Computed values

With HSE06-D3(BJ)//r2SCAN+rVV10, we obtain for the etch step (*Si)2(*SiH)SiH + F2(g) → (*Si)(*SiH)SiHF + *SiF (F2 breaking the Si-Si back bond; doped with As; As in place of a subsurface Si, two bonds from the site) on dimerized Si(100)-(2×1) with one terminal Si-H bond per dimer atom (1.18 nm² cell) (remark: for very heavy doping, and the dopant's effect is uncertain by about 0.1 eV; its electronic state is in doubt; its k-points omit Γ, so the gap may be too wide) a calculated electronic gap of the thin product slab (surface states included, no gas-phase products present) of 0.19 eV, a highest occupied orbital energy ε_HOMO of the slab relative to E_vac (post-step, any volatile product removed) of -3.74 eV and an E_LUMO of the reacted slab (E_vac = 0, any gas product removed) of -3.54 eV. With HSE06-D3(BJ)//r2SCAN+rVV10, we obtain for the reaction Ta-N-H* + TiCl4 → Ta-N-TiCl3* + HCl (next cycle's ligand exchange; following N-H* + TaCl5 → N-TaCl4* + HCl and then N-TaCl4* + NH3 → N-TaCl3(NH2)* + HCl and then N-TaCl3(NH2)* + NH3 → N-TaCl2(NH2)2* + HCl and then N-TaCl2(NH2)2* + NH3 → N-TaCl(NH2)3* + HCl and then N-TaCl(NH2)3* + NH3 → N-Ta(NH2)4* + HCl; the grafted Ta is bonded to one NH of the surface) on β-Si3N4(0001) with 6.0 NH2 and 6.0 NH per nm² (1.50 nm² cell) a calculated band gap of the thin slab before the reaction step (surface states included) of 4.10 eV, a position of the slab's highest filled level on the vacuum scale prior to the reaction step of -4.96 eV, a pre-reaction slab LUMO (vs. vacuum) of -0.86 eV, a calculated final-state band gap E_g of the thin slab (with surface states, without any gas-phase product) of 2.57 eV, a highest occupied orbital energy E_HOMO of the reacted slab (vacuum level at zero, any gaseous product desorbed) of -5.68 eV and a post-reaction slab LUMO (vs. vacuum, any volatile product removed) of -3.11 eV. With r2SCAN+rVV10, we obtain for the reaction Sn-O-H* + SiMe3(NMe2) → Sn-O-SiMe3* + HNMe2 (next cycle's ligand exchange; following O-H* + SnCl4 → O-SnCl3* + HCl and then O-SnCl3* + H2O → O-SnCl2(OH)* + HCl and then O-SnCl2(OH)* + H2O → O-SnCl(OH)2* + HCl and then O-SnCl(OH)2* + H2O → O-Sn(OH)3* + HCl; the grafted Sn is bonded to one O and one OH of the surface) on low-cristobalite SiO₂(101) carrying 4.9 single (Q³) SiOH groups per 100 Å² (1.63 nm² cell) (remark: the reference surface relaxed to a lower form; the saddle covers only a later part of the step; the starting fragment isn't quite the equation's) a calculated HOMO–LUMO gap of the thin slab at the TS (including surface states) of 4.12 eV. With r2SCAN+rVV10, we obtain for the etch step *Ga + *NH2 + HF(g) → *Ga-F + NH3(g) (HF turning NH2 into NH3; once the site has reacted with 1 HF) on (101̄0) surface of GaN with one NH₂ bonded to each outermost gallium atom and one H to each outermost nitrogen atom (0.99 nm² cell) a calculated initial thin-slab band gap including surface states of 2.58 eV and a calculated electronic gap of the thin product slab (surface states included, no gas-phase products present) of 2.55 eV. Calculations on the reaction H2(g) + Cl* → H* + HCl(g) (exchange with a surface group; the molecule's H atom bonds to the surface group's Cl atom, and the rest of the molecule stays on the surface) at a surface Al atom on otherwise clean AlN(11-20) (a neighbouring N bears H, 1.07 nm² cell) with r2SCAN+rVV10 (remark: its k-points omit Γ, so the gap may be too wide) yield a calculated band gap of the thin slab before the reaction step (surface states included) of 3.58 eV and a calculated final-state band gap E_g of the thin slab (with surface states, without any gas-phase product) of 3.42 eV. Calculations on the etch step F2(g) → F (on a further Ge) + F (on the site's neighbour Ge and a further Si), with the surface's Ge-Si parted (the first reaction of F2 near the Ge-Ge back bond of (*Ge)(*Si)(*SiF)GeF) on Si0.5Ge0.5(100)-(2×1), with one F on each dimer atom (near the site: one Ge that starts bonded to Si at 2.37, Ge at 2.43, Ge at 2.45 and Ge at 2.45 Å, 1.22 nm² cell) with HSE06-D3(BJ)//r2SCAN+rVV10 (remark: its k-points omit Γ, so the gap may be too wide; one random arrangement of the alloy) yield a calculated initial thin-slab band gap including surface states of 1.83 eV, a vacuum-referenced highest occupied eigenvalue of the slab prior to the step of -7.37 eV, an E_LUMO (slab, before reaction, vs. vacuum) of -5.54 eV and a calculated E_gap (thin slab, incl. surface states, products adsorbed) of 1.46 eV. Calculations on the etch step *Ga + *OH + HF(g) → *Ga-F + H2O(g) (HF turning OH into H2O; once the site has reacted with 1 HF) on bare β-Ga2O3(010) (1.37 nm² cell) with HSE06-D3(BJ)//r2SCAN+rVV10 (remark: the surface is metastable, as it has a lower form) yield a calculated initial thin-slab band gap including surface states of 3.04 eV, a vacuum-referenced highest occupied eigenvalue of the slab prior to the step of -7.33 eV, an E_LUMO (slab, before reaction, vs. vacuum) of -4.30 eV, a calculated HOMO–LUMO gap of the thin slab at the transition state, including surface states of 3.09 eV, a calculated electronic gap of the thin product slab (surface states included, no gas-phase products present) of 3.06 eV and a highest occupied orbital energy ε_HOMO of the slab relative to E_vac (post-step, any volatile product removed) of -7.50 eV. Calculations on the etch step (*Ge)2Ge(OH)2 + HF(g) → (*Ge)GeF(OH)2 + *GeH (HF breaking the Ge-Ge back bond; once the site has reacted with 1 H2O) on Ge(111):H (1 H per top Ge) (1.25 nm² cell) with HSE06-D3(BJ)//r2SCAN+rVV10 (remark: its k-points omit Γ, so the gap may be too wide) yield a calculated initial thin-slab band gap including surface states of 1.88 eV, a vacuum-referenced highest occupied eigenvalue of the slab prior to the step of -5.02 eV, an E_LUMO (slab, before reaction, vs. vacuum) of -3.14 eV, a calculated HOMO–LUMO gap of the thin slab at the transition state, including surface states of 1.81 eV and a calculated E_gap (thin slab, incl. surface states, products adsorbed) of 1.89 eV. With HSE06-D3(BJ)//r2SCAN+rVV10, we obtain for the reaction O-H* + O-SiH2(NEt2)* → (O)2SiH2* + HNEt2 (later ligand exchange; following O-H* + SiH2(NEt2)2 → O-SiH2(NEt2)* + HNEt2; the grafted Si is bonded to one O of the surface) on hydroxylated HfO₂(1̄11) of the monoclinic phase, with 2.3 terminal and 2.3 bridging OH groups per nm² (1.31 nm² cell) a calculated band gap of the thin slab before the reaction step (surface states included) of 5.72 eV, a position of the slab's highest filled level on the vacuum scale prior to the reaction step of -7.19 eV and a pre-reaction slab LUMO (vs. vacuum) of -1.47 eV. With HSE06-D3(BJ)//r2SCAN+rVV10, we obtain for the reaction CH3* → CH2* + H* (decomposition of an adsorbed fragment; the group's H moves to a surface P atom that is three or more bonds from its site, and its C atom bonds to a surface Ga atom that is two bonds from its site) at two bonded surface atoms (Ga-CH3 and P-H) on (110)-oriented GaP surface, otherwise free of adsorbates (1.25 nm² cell) (remark: its k-points omit Γ, so the gap may be too wide) a calculated band gap of the thin slab before the reaction step (surface states included) of 2.38 eV, a position of the slab's highest filled level on the vacuum scale prior to the reaction step of -5.88 eV, a pre-reaction slab LUMO (vs. vacuum) of -3.49 eV, a calculated HOMO–LUMO gap of the thin slab at the TS (including surface states) of 2.07 eV and a calculated energy gap of the thin slab including surface states with the products bound to the surface of 2.17 eV.